{"formula": "SnPb₁₂Si", "sg": "R3m, no. 160", "xc": "BEEF-vdW", "remark": "doubtful: it includes the strain energy of another functional's geometry", "formation energy from the elements [eV atom⁻¹]": 0.3}
{"formula": "Co2Cu2Ni", "sg": "P-1", "case": "P-1 order with 50% unlike pairs", "xc": "optPBE-vdW", "remark": "doubtful: it includes the strain energy of another functional's geometry", "formation energy from the elements [eV atom⁻¹]": 0.1}